First-principles data

Q: What does DFT (r2SCAN) give for TlAuS2 (space group P4/mbm)?
A: The shear modulus G is 12 GPa and the E-modulus is 33 GPa.

Q: What does DFT (r2SCAN) give for Ti2In2N (space group R-3m)?
A: The shear modulus G is 57 GPa and the E-modulus is 145 GPa.

Q: What does r2SCAN+U give for sarcopside-type Ni3(PO4)2?
A: The shear modulus G is 63 GPa and the E-modulus is 160 GPa.

Q: What does r2SCAN+U give for olivine-type CaMnGeO4?
A: The shear modulus G is 46 GPa and the E-modulus is 120 GPa.